Computed values

- Sn/Si (111) metal-semiconductor junction: r2SCAN with HSE06 band edges Schottky barrier height for electrons 0.68 eV, Schottky barrier height for holes 0.44 eV [observed: Sn on Si: Schottky barrier for electrons 0.58 eV (100 to 200 K, n-type, polycrystalline contact, (111) and (100) faces, C-V)]
- BaO-terminated BaSnO$_{3}$ (001) with a CuPd (110) overlayer: r2SCAN+rVV10 with HSE06 band edges Schottky barrier height for electrons 0.22 eV
- vertical MoSi$_{2}$N$_{4}$/Mo$_{0.25}$W$_{0.75}$Te$_{2}$ heterostructure of monolayers: r2SCAN+rVV10 interlayer binding energy per unit area 18.51 meV/Å², vertical distance between the layers 3.605 Å, interface dipole (ID) -0.148 eV
- monoclinic Gd$_{3}$BiO$_{3}$ (100) covered by tetragonal AlInAs$_{2}$ (100) [zincblende (110)]: r2SCAN+rVV10 work of separation (WoS) 1.42 J/m^2, shortest nearest-neighbour distance across the interface 1.80 Å, dipole-induced potential shift at the interface 1.50 eV
- AlAs/In0.125Ga0.875As0.5P0.5 on GaAs(001): HSE06 + SOC barrier height for electrons going from the first layer to the second layer 0.043 eV, barrier height for holes going from the first layer to the second layer -0.406 eV, calculated band gap of the first layer 1.971 eV, calculated band gap of the second layer 1.608 eV
- orthorhombic Bi$_{2}$TeO$_{6}$ (010)/tetragonal ZnGeP$_{2}$ (100): r2SCAN+rVV10 with HSE06 band edges barrier height for holes going from the film to the substrate -1.46 eV, barrier height for electrons going from the substrate to the film -0.36 eV
- NiTe$_{2}$/1L-HfSe$_{2}$ contact: r2SCAN+rVV10 with HSE06 band edges (remark: this method failed a lab check: a barrier's change between two contacts, against spectra) Schottky barrier height for electrons 0.247 eV, Schottky barrier height for holes 0.889 eV
- Ti$_{2}$CCl$_{2}$/1L-arsenene contact: r2SCAN+rVV10 unrelaxed work of separation W$_{sep}$ 0.212 J/m^2, vertical distance between the monolayer and the surface 3.533 Å, contact work function 4.617 eV, E$_{vac}$(with sheet) − E$_{vac}$(without sheet) 0.099 eV
- tetragonal K$_{2}$PdCl$_{4}$ (201) covered by monoclinic Cu$_{6}$Sn$_{5}$ (001): r2SCAN+rVV10 (remark: this method failed a lab check: work of separation) work of separation (WoS) 0.36 J/m^2
- YPt$_{3}$/β-Ga$_{2}$O$_{3}$ ($\bar{2}$01) metal-semiconductor junction: r2SCAN interfacial energy σ 0.06 J/m^2
- La$_{5}$Si$_{3}$/Si (001) metal-semiconductor junction: r2SCAN interfacial energy σ 0.14 J/m^2
- monoclinic La$_{2}$Si$_{2}$O$_{7}$ (001) covered by tetragonal Zr$_{2}$Ni (110): r2SCAN+rVV10 shortest nearest-neighbour distance across the interface 2.26 Å, dipole-induced potential shift at the interface 0.43 eV